Calculated properties

formula & space group & theory & average Sr Bader charge [e] & average Mg Bader charge [e] & average U Bader charge [e] & average S Bader charge [e] \\
\hline
orthorhombic Sr₂MgUS₅ & Cmc2₁, no. 36 & r2SCAN & 1.56 & 1.68 & 2.10 & -1.38 \\